Calculated properties

Task: estimate the r²SCAN result for HB3O5 (P21).
Answer: average volume per atom 6.8 A^3/atom

Task: estimate the GGA-PBE result for TiMnGd2O6 (#14).
Answer: total magnetic moment per atom 0.90 Bohr magnetons per atom

Task: estimate the HSE result for LiReF8 (P4/nnc).
Answer: computed direct gap Eg^dir 3.66 eV

Q: What does r2SCAN+rVV10 give for ReF5 (#87)?
A: The D_calc is 6.02 g/cm^3, the energy relative to competing phases is -4 meV/atom and the atomization energy per atom is 4.37 eV/atom.